Relaxed structures from a DFT study of an O vacancy near the interface of amorphous Al2O3 on monolayer MoS2

They can include metastable forms and reference structures, such as a clean host or a free molecule. Learned potentials proposed many of the starting structures, and made any amorphous part.

A reaction's end (Al60H10Mo16O93S32), relaxed in r2SCAN+rVV10:
211
Lattice="12.6898 0 0 0 10.9897 0 0 0 19.6064" pbc="T T T"
S 0.693 7.38 1.483
S 3.841 1.919 1.56
S 7.007 1.901 1.601
S 10.16 1.897 1.616
S 2.217 4.641 1.605
S 5.423 4.65 1.583
S 8.591 4.64 1.626
S 3.836 7.389 1.58
S 7.011 7.398 1.596
S 10.157 7.394 1.615
S 2.2 10.15 1.614
S 5.416 10.147 1.583
S 8.586 10.136 1.613
S 11.711 10.141 1.649
S 0.604 1.922 1.692
S 11.733 4.694 1.686
Mo 2.271 1.047 3.149
Mo 5.406 0.993 3.139
Mo 3.837 3.733 3.14
Mo 2.226 6.495 3.14
Mo 5.425 6.479 3.147
Mo 0.603 9.102 3.149
Mo 3.831 9.222 3.127
Mo 8.585 0.978 3.173
Mo 11.723 0.99 3.199
Mo 6.99 3.73 3.164
Mo 10.125 3.684 3.205
Mo 0.664 3.754 3.205
Mo 8.561 6.464 3.169
Mo 11.858 6.62 3.17
Mo 6.99 9.224 3.158
Mo 10.147 9.215 3.191
S 2.204 10.132 4.623
S 0.651 1.896 4.728
S 3.847 1.915 4.703
S 6.979 1.894 4.718
S 5.404 4.65 4.711
S 8.555 4.644 4.737
S 2.275 4.669 4.709
S 11.769 4.761 4.714
S 3.831 7.404 4.691
S 6.991 7.401 4.722
S 10.147 7.39 4.737
S 8.562 10.134 4.738
S 11.755 10.127 4.742
S 5.392 10.151 4.695
S 10.152 1.873 4.757
S 0.726 7.387 4.816
H 2.053 10.77 6.577
H 8.246 7.146 6.845
H 8.826 1.557 6.932
Al 12.075 4.959 7.091
H 3.078 2.291 7.37
O 2.112 2.636 7.423
O 11.339 3.482 7.385
O 2.176 10.945 7.532
O 11.588 6.546 7.642
O 9.286 1.538 7.778
O 4.607 2.052 7.809
O 1.019 5.33 7.789
O 8.47 6.917 7.766
O 10.479 9.101 7.805
O 12.225 0.634 7.85
O 0.695 8.873 7.885
O 3.877 4.837 8.013
Al 11.037 1.97 8.087
O 6.633 4.536 8.052
Al 10.182 7.48 8.237
Al 11.948 9.859 8.214
Al 1.179 1.327 8.291
Al 2.239 4.173 8.296
Al 0.697 7.107 8.254
O 2.671 7.549 8.336
Al 5.226 3.599 8.378
Al 2.466 9.368 8.421
O 4.484 9.883 8.389
Al 5.1 0.599 8.647
Al 7.088 6.068 8.617
O 5.601 7.148 8.552
Al 3.961 6.441 8.731
H 9.049 4.244 8.797
O 6.767 1.026 9.09
H 9.537 4.627 9.213
Al 5.479 8.738 9.328
Al 8.507 1.311 9.392
O 0.289 2.684 9.401
O 2.216 1.147 9.72
O 10.559 1.793 9.82
O 2.571 3.907 10.015
O 10.106 7.058 9.958
O 0.205 7.255 9.977
O 12.007 9.874 10.04
O 5.202 3.398 10.194
O 2.119 9.674 10.199
O 9.222 10.849 10.159
O 7.509 6.16 10.348
O 6.817 9.289 10.265
O 4.781 0.563 10.46
O 3.73 6.152 10.499
O 7.938 2.464 10.641
Al 1.682 2.562 10.624
Al 10.931 0.072 10.81
Al 6.134 1.89 10.838
Al 11.782 2.649 10.808
O 4.57 8.574 10.829
Al 0.616 8.821 10.832
Al 3.075 0.161 10.928
Al 3.965 4.443 11.08
Al 11.512 6.79 11.065
Al 8.138 9.975 11.166
Al 8.837 7.029 11.366
O 12.3 1.042 11.504
Al 3.401 7.54 11.599
O 10.53 3.531 11.842
Al 6.737 5.543 11.812
Al 5.555 9.881 11.758
O 0.492 3.189 11.864
O 9.106 8.702 11.877
O 6.988 0.09 12.029
Al 8.798 3.065 12.022
O 2.496 1.618 12.105
O 1.728 7.938 12.096
O 12.54 5.651 12.19
O 10.181 6.227 12.23
O 11.953 8.237 12.21
O 5.213 4.927 12.363
O 3.846 10.325 12.381
O 10.459 10.655 12.541
O 5.799 2.21 12.617
O 2.854 4.228 12.564
O 7.636 4.231 12.632
O 7.659 6.702 12.78
Al 0.665 1.512 12.892
Al 1 4.361 13.109
Al 10.918 4.843 13.051
Al 0.554 7.056 13.144
Al 10.502 8.972 13.126
O 8.81 1.749 13.168
O 3.985 7.091 13.235
O 6.138 8.939 13.181
Al 7.042 1.161 13.61
Al 3.158 2.613 13.632
Al 10.255 0.934 13.721
Al 5.998 3.704 13.737
O 1.306 10.937 13.675
Al 3.054 10.706 13.841
Al 3.505 5.48 13.911
O 1.642 5.801 14.029
O 11.922 1.482 14.093
Al 8.064 5.584 14.094
O 1.424 2.776 14.15
Al 4.865 8.29 14.181
O 12.16 4.298 14.282
O 9.581 4.611 14.254
O 4.248 3.79 14.523
O 9.392 8.484 14.52
O 3.673 1.164 14.613
O 12.194 7.081 14.621
O 6.838 2.505 14.814
O 6.506 5.134 14.78
Al 7.433 9.05 14.768
O 11.623 9.646 14.808
O 6.938 10.81 14.804
O 3.591 9.388 14.895
Al 0.197 10.838 15.048
O 9.711 0.354 15.237
Al 12.522 2.731 15.396
O 5.987 8.172 15.512
Al 12.645 5.556 15.69
O 3.729 5.917 15.663
O 8.378 6.401 15.732
Al 9.956 7.087 15.854
Al 9.81 4.255 16.01
Al 12.513 8.26 15.969
O 1.109 9.498 16.044
Al 9.991 9.739 16.056
O 0.459 1.171 16.231
O 10.746 2.75 16.234
O 10.907 5.62 16.331
Al 4.035 1.306 16.365
Al 4.208 4.325 16.423
O 8.216 9.512 16.444
O 0.583 4.031 16.495
Al 2.821 9.435 16.489
Al 6.931 2.635 16.591
Al 6.976 5.367 16.58
O 0.937 6.857 16.636
Al 9.796 1.325 16.712
O 3.238 2.82 16.741
Al 7.026 10.902 16.667
O 8.247 4.008 16.768
O 10.878 8.276 16.752
O 5.684 1.193 16.851
O 5.79 3.967 17.011
Al 2.661 6.545 16.96
O 2.949 0.089 17.161
O 8.102 1.337 17.159
Al 5.523 7.983 17.206
O 3.591 8.063 17.296
O 10.563 10.905 17.461
Al 1.908 3.648 17.57
Al 1.318 0.691 17.683
O 6.228 6.523 17.653
O 5.919 9.678 17.716
O 2.906 5.047 17.831
H 11.319 10.735 18.062
H 5.532 10.064 18.514
O 0.332 10.567 18.526
O 1.449 2.256 18.559
H 0.502 10.192 19.394
H 1.037 2.257 19.465

A reaction's end (Al60H10Mo16O93S32), relaxed in r2SCAN+rVV10:
211
Lattice="12.6898 0 0 0 10.9897 0 0 0 19.6064" pbc="T T T"
S 5.176 4.493 1.55
S 8.344 4.498 1.545
S 11.526 4.496 1.543
S 0.423 7.246 1.528
S 3.603 7.235 1.544
S 9.923 7.253 1.542
S 3.599 1.75 1.553
S 9.932 1.749 1.554
S 0.391 1.759 1.622
S 6.761 1.75 1.551
S 1.995 4.491 1.565
S 6.761 7.242 1.554
S 2.028 9.984 1.564
S 5.183 9.99 1.554
S 8.345 9.99 1.552
S 11.492 9.99 1.563
Mo 2.012 0.837 3.11
Mo 5.178 0.833 3.112
Mo 8.343 0.831 3.107
Mo 11.509 0.823 3.126
Mo 0.409 3.599 3.141
Mo 3.593 3.579 3.113
Mo 6.763 3.582 3.111
Mo 9.934 3.594 3.104
Mo 2.007 6.332 3.099
Mo 5.178 6.319 3.112
Mo 8.349 6.325 3.105
Mo 11.521 6.338 3.084
Mo 0.406 9.071 3.093
Mo 3.607 9.06 3.11
Mo 6.767 9.075 3.113
Mo 9.927 9.075 3.118
S 1.998 9.971 4.627
S 0.417 1.749 4.684
S 3.594 1.744 4.666
S 6.763 1.751 4.673
S 9.93 1.762 4.655
S 2.009 4.512 4.677
S 5.178 4.489 4.673
S 8.349 4.499 4.671
S 11.507 4.537 4.653
S 0.417 7.245 4.65
S 3.592 7.233 4.67
S 6.766 7.24 4.669
S 9.94 7.239 4.66
S 5.18 9.991 4.672
S 8.346 9.993 4.678
S 11.522 9.978 4.676
H 1.915 10.707 6.655
H 8.881 1.708 6.95
H 8.132 7.548 6.967
O 11.748 3.338 7.213
H 3.151 2.324 7.398
O 2.188 2.647 7.439
O 2.241 10.949 7.535
O 11.718 6.692 7.616
O 9.376 1.613 7.767
O 4.706 2.066 7.806
O 8.44 7.093 7.763
O 10.516 9.15 7.759
O 12.31 0.614 7.879
O 0.75 8.905 7.904
Al 11.151 1.982 8.045
O 6.629 4.594 7.981
O 3.854 4.842 8.043
Al 11.719 4.914 7.959
O 0.953 5.321 8.081
H 10.069 4.944 8.239
Al 10.231 7.505 8.194
Al 1.261 1.346 8.329
Al 0.74 7.121 8.283
O 2.735 7.584 8.318
Al 11.988 9.857 8.276
Al 5.247 3.642 8.392
Al 2.193 4.155 8.413
O 4.567 9.931 8.425
Al 2.491 9.385 8.483
Al 7.149 6.091 8.598
O 5.636 7.164 8.577
Al 5.201 0.639 8.697
Al 3.986 6.447 8.754
O 6.87 1.11 9.134
Al 8.622 1.448 9.413
O 0.466 2.701 9.417
Al 5.529 8.755 9.358
O 2.333 1.134 9.744
O 10.674 1.931 9.788
H 11.749 4.858 9.948
O 10.183 7.138 9.908
O 0.282 7.292 10.019
O 2.701 3.879 10.097
O 12.048 9.914 10.083
O 5.299 3.445 10.203
O 9.325 10.98 10.183
O 7.615 6.157 10.317
O 6.88 9.355 10.251
O 2.163 9.67 10.261
O 4.879 0.59 10.505
O 3.774 6.192 10.526
Al 1.795 2.541 10.68
O 8.04 2.566 10.677
Al 11.038 0.178 10.835
Al 11.886 2.825 10.786
Al 11.61 6.389 10.799
Al 6.235 1.953 10.861
O 4.647 8.609 10.875
Al 0.606 8.818 10.928
Al 3.165 0.15 10.957
Al 4.062 4.496 11.122
Al 8.214 10.053 11.12
Al 8.974 7.058 11.291
O 12.392 1.149 11.507
Al 3.455 7.577 11.635
Al 6.871 5.577 11.805
O 9.17 8.753 11.804
Al 5.649 9.939 11.766
O 0.612 3.254 11.893
O 7.08 0.151 12.034
O 10.635 3.486 11.983
Al 8.897 3.11 12.083
O 10.289 6.168 12.11
O 2.597 1.656 12.156
O 1.795 7.945 12.157
O 12.636 5.689 12.28
O 12.066 8.363 12.333
O 5.343 4.975 12.354
O 3.938 10.358 12.427
O 5.889 2.276 12.643
O 2.94 4.341 12.637
O 10.553 10.718 12.564
O 7.743 4.284 12.695
O 7.799 6.754 12.747
Al 0.736 1.581 12.924
Al 10.52 8.998 13.001
Al 1.08 4.436 13.148
Al 11.015 4.876 13.086
O 8.876 1.786 13.218
Al 0.532 7.156 13.172
O 6.244 8.996 13.193
O 4.061 7.137 13.283
Al 7.121 1.228 13.629
O 1.398 0.017 13.74
Al 10.347 0.991 13.748
Al 3.247 2.692 13.669
Al 6.101 3.794 13.75
Al 3.147 10.785 13.873
Al 3.519 5.57 13.994
O 12.021 1.531 14.149
Al 8.169 5.676 14.105
O 1.518 2.843 14.189
O 1.66 5.862 14.163
Al 4.962 8.357 14.185
O 12.243 4.342 14.339
O 9.693 4.726 14.301
O 9.523 8.579 14.489
O 4.346 3.877 14.563
O 3.767 1.242 14.657
O 12.216 7.165 14.71
O 6.912 2.581 14.844
O 6.615 5.226 14.812
Al 7.54 9.119 14.775
O 7.012 10.879 14.821
O 3.695 9.462 14.931
O 11.751 9.767 15.029
Al 0.305 10.956 15.122
O 9.804 0.429 15.273
Al 12.624 2.821 15.433
O 6.087 8.227 15.517
Al 0.099 5.642 15.705
O 3.812 5.985 15.737
O 8.514 6.51 15.734
Al 10.14 7.136 15.815
Al 9.937 4.336 16.047
Al 12.597 8.379 16.042
Al 10.111 9.804 16.078
O 1.229 9.613 16.21
O 0.584 1.287 16.291
O 10.852 2.82 16.283
Al 4.148 1.393 16.397
Al 4.344 4.394 16.432
O 11.043 5.671 16.396
O 8.316 9.587 16.445
O 0.702 4.115 16.539
Al 2.957 9.511 16.529
Al 7.041 2.728 16.612
Al 7.116 5.47 16.594
Al 9.891 1.4 16.733
O 1.044 6.969 16.694
Al 7.138 10.985 16.666
O 3.365 2.911 16.802
O 8.365 4.098 16.795
O 10.946 8.327 16.826
O 5.79 1.275 16.896
Al 2.758 6.626 17.031
O 5.915 4.066 17.057
O 3.09 0.166 17.235
O 8.199 1.424 17.187
Al 5.65 8.059 17.213
O 3.718 8.141 17.356
O 10.613 0.002 17.543
Al 2.022 3.737 17.605
Al 1.443 0.753 17.708
O 6.381 6.62 17.695
O 6.035 9.763 17.725
O 2.981 5.145 17.937
H 11.401 10.865 18.104
H 5.497 10.213 18.386
O 1.585 2.329 18.606
O 0.398 10.808 18.708
H 0.609 9.956 19.09
H 1.025 2.332 19.408

A reaction's end (Al60H10Mo16O93S32), relaxed in r2SCAN+rVV10:
211
Lattice="12.6898 0 0 0 10.9897 0 0 0 19.6064" pbc="T T T"
S 3.503 1.765 1.495
S 6.662 1.765 1.492
S 9.831 1.763 1.5
S 1.894 4.508 1.508
S 5.075 4.51 1.493
S 8.241 4.512 1.486
S 11.422 4.51 1.48
S 0.323 7.263 1.468
S 3.501 7.25 1.49
S 6.657 7.26 1.499
S 9.817 7.273 1.481
S 1.931 9.995 1.51
S 5.084 10.002 1.498
S 8.243 10.006 1.497
S 11.391 10.011 1.507
S 0.285 1.775 1.562
Mo 1.91 0.854 3.047
Mo 9.833 3.607 3.046
Mo 1.904 6.348 3.043
Mo 8.246 6.342 3.045
Mo 11.417 6.354 3.017
Mo 0.302 9.086 3.035
Mo 5.08 0.847 3.053
Mo 8.242 0.848 3.054
Mo 11.407 0.842 3.075
Mo 0.307 3.613 3.08
Mo 3.491 3.594 3.056
Mo 6.66 3.596 3.053
Mo 5.077 6.334 3.057
Mo 3.508 9.074 3.055
Mo 6.666 9.09 3.061
Mo 9.825 9.094 3.062
S 0.321 1.768 4.626
S 3.496 1.758 4.603
S 6.66 1.766 4.616
S 9.823 1.779 4.61
S 1.905 4.525 4.619
S 5.075 4.503 4.618
S 8.248 4.513 4.61
S 11.404 4.556 4.586
S 3.489 7.247 4.615
S 0.309 7.259 4.592
S 6.665 7.253 4.616
S 9.838 7.255 4.599
S 1.892 9.989 4.562
S 5.079 10.008 4.617
S 8.246 10.011 4.623
S 11.42 9.997 4.621
H 2.021 10.581 6.557
H 8.397 6.976 6.834
O 11.781 3.281 6.965
H 9.207 2.069 7.089
H 3.256 2.3 7.332
O 2.278 2.6 7.361
O 2.339 10.847 7.436
O 11.65 6.456 7.727
O 10.595 9.048 7.732
O 4.749 2.006 7.776
O 8.562 6.842 7.779
O 12.405 0.605 7.891
O 9.584 1.791 7.93
Al 12.021 4.725 7.889
O 0.779 8.841 7.855
O 6.665 4.519 8.015
O 3.866 4.747 8.125
O 1.067 5.288 8.062
Al 1.397 1.251 8.184
Al 11.407 2.111 8.226
Al 12.034 9.835 8.247
Al 0.788 7.081 8.321
O 2.767 7.524 8.307
Al 10.278 7.454 8.27
Al 5.269 3.572 8.411
Al 2.564 9.322 8.447
O 4.612 9.86 8.409
Al 2.203 4.014 8.489
Al 7.15 6.023 8.637
O 5.652 7.089 8.598
Al 5.232 0.578 8.673
Al 3.991 6.373 8.779
H 10.857 4.073 8.99
O 6.897 1.059 9.097
O 0.47 2.834 9.194
Al 8.61 1.425 9.394
Al 5.574 8.699 9.357
O 2.347 1.114 9.659
O 10.994 1.913 10.027
O 10.194 7.104 9.986
O 0.349 7.34 10.029
O 12.073 9.877 10.032
O 9.423 0.051 10.158
O 5.278 3.378 10.211
O 2.615 3.728 10.178
O 6.933 9.341 10.213
O 2.246 9.647 10.209
H 12.041 5.103 10.266
O 7.631 6.147 10.343
O 4.897 0.551 10.476
O 3.723 6.137 10.54
O 8.046 2.572 10.637
Al 11.758 3.468 10.58
Al 1.562 2.357 10.669
Al 11.314 0.291 10.836
Al 3.166 0.174 10.941
Al 6.241 1.913 10.87
O 4.713 8.544 10.885
Al 0.687 8.893 10.904
Al 11.668 6.645 10.999
Al 8.27 10.109 11.041
Al 3.995 4.412 11.121
O 0.293 0.83 11.419
Al 8.953 7.097 11.359
Al 3.48 7.555 11.638
Al 5.675 9.93 11.747
O 0.448 3.235 11.846
Al 6.834 5.584 11.814
O 9.168 8.815 11.804
O 10.529 3.745 11.902
O 7.101 0.172 11.978
Al 8.881 3.144 12.05
O 2.647 1.671 12.155
O 1.837 8.002 12.184
O 12.08 8.319 12.248
O 5.314 4.94 12.333
O 10.307 6.39 12.303
O 12.656 5.752 12.361
O 3.956 10.346 12.399
O 10.724 10.759 12.518
O 5.916 2.265 12.644
O 2.905 4.35 12.648
O 7.724 4.299 12.691
O 7.752 6.774 12.757
Al 0.804 1.52 12.942
Al 10.551 9.019 12.954
Al 1.049 4.414 13.113
Al 10.991 4.977 13.136
O 8.923 1.796 13.164
Al 0.611 7.186 13.219
O 6.258 9.018 13.194
O 4.081 7.123 13.29
Al 7.158 1.242 13.612
Al 3.251 2.697 13.647
Al 10.38 0.991 13.718
Al 6.104 3.793 13.745
O 1.473 0.012 13.834
Al 3.211 10.794 13.868
Al 3.516 5.559 14
O 12.042 1.545 14.097
Al 8.158 5.693 14.108
O 1.511 2.842 14.154
O 1.667 5.848 14.194
Al 4.983 8.353 14.182
O 12.229 4.353 14.335
O 9.665 4.726 14.317
O 9.557 8.621 14.468
O 3.812 1.261 14.646
O 4.351 3.879 14.556
O 12.27 7.212 14.717
O 6.956 2.597 14.831
O 6.61 5.234 14.814
Al 7.559 9.134 14.757
O 7.041 10.896 14.798
O 3.727 9.466 14.937
O 11.784 9.779 15.043
O 9.819 0.441 15.239
Al 0.345 10.947 15.159
Al 12.626 2.832 15.404
O 6.112 8.236 15.511
Al 0.135 5.658 15.686
O 3.827 5.991 15.741
O 8.508 6.548 15.72
Al 10.137 7.161 15.812
Al 9.95 4.35 16.049
Al 12.613 8.386 16.074
Al 10.129 9.819 16.054
O 0.581 1.308 16.287
O 10.862 2.831 16.265
O 1.243 9.621 16.273
Al 4.167 1.408 16.387
Al 4.355 4.401 16.432
O 11.056 5.697 16.365
O 8.335 9.604 16.427
O 0.714 4.121 16.519
Al 2.982 9.525 16.533
Al 7.157 0.01 16.648
Al 7.061 2.743 16.602
Al 7.121 5.484 16.594
Al 9.905 1.41 16.704
O 1.062 6.975 16.715
O 3.374 2.92 16.797
O 8.378 4.125 16.804
O 10.949 8.341 16.828
O 5.811 1.289 16.881
Al 2.779 6.635 17.039
O 5.927 4.072 17.053
O 3.105 0.186 17.227
O 8.218 1.439 17.168
Al 5.67 8.074 17.206
O 3.742 8.152 17.357
O 10.623 0.018 17.518
Al 2.028 3.748 17.594
Al 1.451 0.767 17.698
O 6.391 6.633 17.698
O 6.055 9.78 17.71
O 2.995 5.148 17.938
H 11.417 10.898 18.077
H 5.521 10.23 18.375
O 1.584 2.343 18.595
O 0.388 10.845 18.707
H 0.561 9.949 19
H 0.986 2.353 19.369

A reaction's end (Al60H10Mo16O93S32), relaxed in r2SCAN+rVV10:
211
Lattice="12.6898 0 0 0 10.9897 0 0 0 19.6064" pbc="T T T"
S 3.76 1.82 1.532
S 6.927 1.801 1.55
S 5.359 4.561 1.52
S 11.731 4.602 1.456
S 0.577 7.317 1.538
S 3.773 7.295 1.529
S 5.356 10.045 1.537
S 8.523 10.043 1.549
S 2.178 10.07 1.549
S 0.54 1.838 1.644
S 10.075 1.862 1.595
S 2.146 4.546 1.563
S 8.556 4.518 1.585
S 6.947 7.293 1.554
S 10.096 7.308 1.563
S 11.64 10.076 1.589
Mo 2.192 0.914 3.107
Mo 5.334 0.891 3.095
Mo 8.471 0.865 3.118
Mo 11.649 0.904 3.147
Mo 3.794 3.648 3.094
Mo 6.893 3.622 3.109
Mo 0.509 3.716 3.145
Mo 10.247 3.733 3.134
Mo 2.181 6.403 3.088
Mo 5.35 6.374 3.1
Mo 8.52 6.369 3.112
Mo 11.702 6.358 3.106
Mo 3.77 9.126 3.085
Mo 6.945 9.135 3.109
Mo 10.093 9.142 3.136
Mo 0.573 9.159 3.099
S 3.766 1.819 4.65
S 3.766 7.304 4.649
S 2.179 10.048 4.614
S 0.579 1.821 4.68
S 6.905 1.799 4.667
S 10.065 1.849 4.673
S 8.525 4.532 4.668
S 2.192 4.578 4.652
S 5.348 4.56 4.679
S 0.603 7.32 4.654
S 6.935 7.293 4.664
S 10.096 7.301 4.67
S 5.339 10.048 4.654
S 8.506 10.043 4.697
S 11.684 10.058 4.69
S 11.775 4.682 4.794
H 2.033 10.788 6.576
H 8.309 7.082 6.818
H 8.877 1.589 6.92
Al 12.105 4.992 7.127
H 3.08 2.322 7.343
O 2.119 2.667 7.413
O 11.316 3.543 7.461
O 2.194 10.973 7.52
O 11.619 6.587 7.665
O 12.247 0.661 7.843
O 9.32 1.544 7.775
O 4.624 2.082 7.794
O 1.048 5.367 7.822
O 8.506 6.92 7.757
O 10.501 9.131 7.789
O 0.718 8.899 7.877
O 6.644 4.567 8.038
O 3.896 4.866 8.011
Al 11.059 1.994 8.1
Al 10.206 7.515 8.244
Al 11.969 9.885 8.213
Al 1.199 1.353 8.29
Al 2.264 4.198 8.3
Al 0.72 7.139 8.275
O 2.696 7.583 8.339
Al 5.245 3.627 8.369
Al 2.49 9.4 8.423
O 4.499 9.914 8.391
Al 5.116 0.634 8.641
Al 7.111 6.09 8.608
O 5.625 7.178 8.555
Al 3.984 6.469 8.731
H 9.62 4.38 8.758
O 6.784 1.055 9.083
H 9.168 4.442 9.349
Al 5.497 8.768 9.33
Al 8.524 1.336 9.383
O 0.311 2.701 9.401
O 2.245 1.173 9.712
O 10.583 1.808 9.831
O 2.596 3.926 10.015
O 10.125 7.12 9.966
O 0.229 7.292 9.991
O 12.026 9.903 10.037
O 5.225 3.427 10.187
O 2.137 9.705 10.2
O 9.238 10.873 10.156
O 7.54 6.176 10.339
O 6.835 9.314 10.27
O 4.801 0.598 10.454
O 3.746 6.178 10.498
O 7.96 2.487 10.64
Al 1.703 2.583 10.623
Al 10.949 0.103 10.808
Al 6.152 1.919 10.835
Al 11.804 2.674 10.812
O 4.587 8.602 10.831
Al 0.634 8.858 10.842
Al 3.1 0.191 10.927
Al 3.986 4.469 11.078
Al 11.528 6.825 11.068
Al 8.157 10.004 11.169
Al 8.857 7.063 11.365
O 12.329 1.066 11.503
Al 3.419 7.566 11.599
Al 6.762 5.563 11.804
Al 5.577 9.904 11.762
O 0.513 3.219 11.861
O 10.552 3.548 11.85
O 9.12 8.734 11.89
O 7.004 0.116 12.032
Al 8.819 3.086 12.025
O 2.516 1.646 12.102
O 1.748 7.972 12.104
O 12.558 5.682 12.192
O 10.198 6.25 12.224
O 11.971 8.269 12.217
O 5.237 4.952 12.356
O 3.871 10.358 12.381
O 10.479 10.688 12.54
O 5.816 2.239 12.615
O 2.874 4.259 12.563
O 7.658 4.255 12.631
O 7.676 6.727 12.772
Al 0.686 1.54 12.891
Al 1.018 4.391 13.107
Al 10.936 4.87 13.05
Al 0.572 7.086 13.146
Al 10.52 9.007 13.132
O 8.824 1.773 13.173
O 4.005 7.115 13.233
O 6.158 8.963 13.185
Al 7.056 1.188 13.611
Al 3.178 2.643 13.63
Al 10.273 0.964 13.723
Al 6.016 3.734 13.735
O 1.327 10.965 13.674
Al 3.076 10.735 13.84
Al 3.52 5.508 13.913
O 1.659 5.83 14.031
O 11.941 1.51 14.091
O 1.443 2.804 14.148
Al 8.082 5.614 14.092
Al 4.884 8.312 14.181
O 12.179 4.327 14.282
O 9.599 4.642 14.255
O 4.265 3.821 14.523
O 9.41 8.515 14.524
O 3.691 1.194 14.613
O 12.211 7.108 14.624
O 6.852 2.534 14.813
O 6.524 5.163 14.777
Al 7.45 9.079 14.771
O 11.641 9.673 14.806
O 6.953 10.838 14.806
O 3.611 9.414 14.892
Al 0.215 10.867 15.043
O 9.731 0.382 15.239
Al 12.54 2.76 15.395
O 6.005 8.198 15.513
Al 12.662 5.584 15.692
O 3.747 5.948 15.663
O 8.395 6.431 15.73
Al 9.974 7.116 15.855
Al 9.827 4.284 16.011
Al 12.53 8.289 15.968
O 1.127 9.526 16.04
Al 10.005 9.767 16.06
O 0.474 1.198 16.226
O 10.763 2.778 16.233
O 10.924 5.649 16.332
Al 4.051 1.338 16.366
Al 4.224 4.355 16.426
O 8.231 9.542 16.447
O 0.602 4.06 16.495
Al 2.84 9.464 16.485
Al 6.947 2.665 16.591
Al 6.993 5.396 16.578
O 0.954 6.887 16.639
Al 9.813 1.355 16.714
O 3.252 2.851 16.746
Al 7.041 10.932 16.669
O 8.263 4.037 16.765
O 10.896 8.306 16.754
O 5.7 1.224 16.853
O 5.807 3.997 17.01
Al 2.679 6.575 16.958
O 2.966 0.117 17.159
O 8.118 1.367 17.158
Al 5.54 8.011 17.207
O 3.607 8.093 17.297
O 10.575 10.934 17.466
Al 1.922 3.681 17.578
Al 1.335 0.72 17.675
O 6.245 6.551 17.653
O 5.933 9.708 17.715
O 2.924 5.079 17.831
H 11.336 10.765 18.061
H 5.543 10.09 18.514
O 0.344 10.595 18.515
O 1.463 2.281 18.556
H 1.02 2.275 19.445
H 0.525 10.215 19.377
